Simulation summary

1. thermally activated (plasma-free) ALD of CoSi2 on CoSi2(111) with Si termination, half-cycles in the order Co(CH2CHCH2)(CO)3, SiH3CH3, doses: 10 Pa for 2 s then 100 Pa for 10 s, with 5 s purges: a mean-field microkinetic model on optB88-vdW//rev-vdW-DF2 (worse than guessing on published processes) (remark: this model missed its lab check; growth from the precursor alone may be false; the model has no sink for the precursor's carbon, so any that stays limits growth; self-limited growth, with solid C favoured) net Co growth per cycle (300 °C) 0.71 atoms/nm², net Si growth per cycle (300 °C) 1.4 atoms/nm²
2. three-step thermal ALD of CoSi using CoCl2(TMEDA) followed by SiHCl3 and then H2 on the Co/Si-terminated (100) face of CoSi, doses: 10 Pa for 2 s then 100 Pa for 10 s then 100 Pa for 10 s, with 5 s purges, tmeda: tetramethylethylenediamine: a mean-field microkinetic model on optB88-vdW//rev-vdW-DF2 (worse than guessing on published processes) (remark: this model missed its lab check; growth from the precursor alone may be false; the precursor already loosens a ligand as it lands; the model has no sink for the precursor's carbon, so any that stays limits growth; some by-products' volatility is assumed; no growth of CoSi; that may be false, as this functional puts deposition too far uphill) net Co growth per cycle (100 °C) 0.00 atoms/nm², net Si growth per cycle (100 °C) 0.00 atoms/nm²